Calculated properties

Compound  Space group  Case  Functional  Remark  Energy of substitution [eV]
ScOF  Pnma  S substituting for O, 1 in 16  hybrid DFT (HSE06)  -  4.70
Pt$_{2}$Pd$_{4}$GeSi$_{2}$  P1, #1  Fe$_{\mathrm{Pt}}$ defect (3-fold site), sublattice concentration 1/6  DFT-PBEsol  -  1.23
HfNbCoSi$_{2}$  C2/m, #12  Ga$_{\mathrm{Si}}$ defect (next to 3 Co, 4 Hf, 1 Nb and 1 Si), sublattice concentration 1/12  DFT (r2SCAN)  -  1.13
zinc molybdate (ZnMoO$_{4}$)  P2/c, #13  Pd$_{\mathrm{Zn}}$ defect, sublattice concentration 1/4  hybrid DFT (HSE06)  -  2.93
MnFePt$_{4}$Ga$_{2}$  P4/mmm, #123  Os$_{\mathrm{Fe}}$ defect, sublattice concentration 1/4  r²SCAN+rVV10  doubtful: it includes the strain energy of another functional's geometry  1.67
alpha-titanium  -  Al$_{\mathrm{Ti}}$ defect, sublattice concentration 1/36  DFT (r2SCAN)  -  -1.01
Y$_{12}$In$_{3}$Al  P4/mmm, #123  Tl$_{\mathrm{In}}$ defect (site 2 of 2), sublattice concentration 1/6  PET-OMat-S (machine-learned potential)  -  0.33
W$_{3}$MoCrN$_{5}$  P3m1, #156  Bi$_{\mathrm{Mo}}$ defect, sublattice concentration 1/4  DFT (r2SCAN)  doubtful  2.15